Q: What does GGA-PBEsol give for Ba<sub>2</sub>MgAs<sub>2</sub> (Cmc2<sub>1</sub>, No. 36)?
A: The electron effective mass is 0.40 mₑ.

Q: What does r2SCAN+rVV10 give for IrAlCl<sub>6</sub> (C2/m, No. 12) (remark: doubtful)?
A: The electron effective mass is 2.80 mₑ.

Q: What does GGA-PBEsol give for dicalcium silicate (Ca<sub>2</sub>SiO<sub>4</sub>) (P2<sub>1</sub>/m, No. 11)?
A: The electron effective mass is 0.52 mₑ.

Task: estimate the r²SCAN result for AsInO<sub>3</sub> (Pnma, No. 62).
Answer: electron effective mass 0.78 mₑ

Task: estimate the GGA-PBEsol result for BeCdHgSe<sub>3</sub> (P3m1, No. 156) (remark: doubtful: the gap is so narrow that the bands may be inverted).
Answer: electron effective mass 0.04 mₑ

Task: estimate the r²SCAN result for Hg<sub>3</sub>HfSe<sub>2</sub>Br<sub>6</sub> (P2<sub>1</sub>/c, No. 14) (+2.25% shear, axes [100] and [010]).
Answer: electron effective mass 0.48 mₑ

Q: What does HISS give for C<sub>6</sub>H<sub>4</sub>BCl<sub>3</sub>N<sub>2</sub>Se (C2/m, No. 12) (under 4.5 GPa pressure)?
A: The electron effective mass is 1.92 mₑ.

Task: estimate the GLLB-SC result for calcite-type indium borate (+2% [1-100] uniaxial strain).
Answer: electron effective mass 0.46 mₑ